Calculated properties

r2SCAN meta-GGA run on Mg7Au in Fm-3m, neutral O interstitial (O_{i}), 64-atom supercell, Au-rich conditions (remark: doubtful) finished: defect formation energy = -4.95 eV
DFT-LDA run on HfTi3Ga2 in Pmc21, neutral Ti-on-Ga antisite (next to 1 Hf and 8 Ti), 24-atom cell, from the pure elements (remark: doubtful: it includes the strain energy of another functional's geometry) finished: defect formation energy = 1.72 eV
HSEsol run on AuCoS2 in P63/mmc, (11-20) surface, 5.0 Å thick finished: E_vac − E_CBM = 5.45 eV
MS2 run on Ba2VN3 in Cmce, Ge substituting for N (site 2 of 3), 1 in 12 finished: net spin magnetisation per cell = 1.001 Bohr magnetons, maximum local spin moment = 0.274 Bohr magnetons
r2SCAN+D3(BJ)-ATM run on orthorhombic V2O5 in Pmmn, (100) surface, 5.3 Å thick finished: E_vac − E_CBM = 5.84 eV [experimental value: V2O5 (Pmmn): electron affinity = 6.46 eV]
HSE06 hybrid DFT run on NbS2 in P42/mnm finished: mean density of states in a window of roughly ±0.4 eV centred on E_F = 0.406 states/eV per atom
r2SCAN meta-GGA run on scheelite-type BaMoO4 in I41/a, P on the Mo site (PMo), sublattice concentration 1/4 finished: substitution energy = 1.31 eV
HSE12s run on Y6N5F in C2/m, (010) surface, 5.2 Å thick finished: WF = 2.68 eV
r2SCAN meta-GGA run on CaAg2SnS4 in I-42m, (100) surface, 6.1 Å film finished: ionization potential (IP) = 5.52 eV
PET-OMat-S (machine-learned potential) run on Na6CdGe2 in C2/m (remark: without LO-TO splitting) finished: maximum zone-center phonon frequency (no LO-TO splitting) = 210 cm⁻¹
DFT (PBEsol) run on BaLaO in P4/nmm (remark: doubtful: it relaxed to a cell whose proportions differ from the given one's by over 8%) finished: mean density of states in a window of roughly ±0.4 eV centred on E_F = 1.218 states/eV per atom
r2SCAN+rVV10 run on Mg2Y3Sc in P4/mmm, neutral Y vacancy (VY) (next to 8 Mg and 6 Y), 54-atom cell, chemical potentials of the pure elements finished: defect formation energy = 1.92 eV
PET-MAD-S 1.6 (machine-learned potential) run on NaLi2Sb in Fm-3m, (110) surface, 12.0 Å thick finished: surface energy = 0.58 J m⁻²
r2SCAN meta-GGA run on ZnIn2SSe3 in P1, neutral S vacancy (VS), 35-atom cell, chemical potentials of the pure elements finished: defect formation energy = 2.29 eV
HISS run on MoVS3Se in Pm, two-dimensional structure, 2L finished: theoretical electronic band gap = 0.00 eV
DFT (PBEsol) run on LuScS2Br2, Te on the Br site (TeBr) (next to 2 Lu) in a sheet, sublattice concentration 1/12 finished: substitution energy = 3.00 eV
r2SCAN meta-GGA run on AuAlS2 in P2/c, (110) surface, 6.3 Å thick finished: E_vac − E_CBM = 4.14 eV
vdW-DF-cx run on RbMnVBr6 in P312, (11-20) surface, 13.3 Å thick (remark: doubtful: it includes the strain energy of another functional's geometry) finished: surface energy = 0.24 J m⁻²
HSE06 hybrid DFT run on K2NaNbSe4, thin film exposing the (100) face, ≈12-Å-thick layer, indices in the ordered crystal's lattice basis finished: theoretical lowest direct band-gap energy E_dir = 2.454 eV
HSE06 hybrid DFT run on LaAg2Al3 in P6/mmm, Zr substituting for La, 1 in 9 finished: mean density of states in a window of roughly ±0.4 eV centred on E_F = 0.239 states/eV per atom
vdW-DF-C09 run on MgRh2, thin film exposing the (10-10) face, thickness of about 13 Å, with substitution of the outermost Mg by Al finished: WF = 4.50 eV
DFT (PBEsol) run on V2CGe in R3m, (11-20) surface, 7.4 Å thick finished: surface energy = 2.75 J m⁻²
r2SCAN meta-GGA run on Ta3VO10 in P1 finished: V/N = 11.6 A^3/atom
HSE06+D3 run on Sr2CaI6 in C2/m, sheet, 2 layers finished: theoretical lowest direct band-gap energy E_dir = 5.045 eV